{"compound": "CH₃CH₂OH adsorbed on the (0001) surface of Ru precovered with 1.9 chd per nm²", "system": "1.59 nm² cell, chd: 1,3-cyclohexadiene", "method": "r2SCAN+rVV10//rev-vdW-DF2", "remark": "the same calculation in rev-vdW-DF2 missed its lab check on clean surfaces", "E_ads (negative if bound) [eV]": -0.67}
{"compound": "N₂ on (CH₃)₃CN-precovered Mo(110) (2.9 (CH₃)₃CN/nm²)", "system": "slab cell with a surface area of 1.75 nm²", "method": "r2SCAN+rVV10//rev-vdW-DF2", "remark": "the same calculation in rev-vdW-DF2 missed its lab check on clean surfaces", "E_ads (negative if bound) [eV]": -1.68}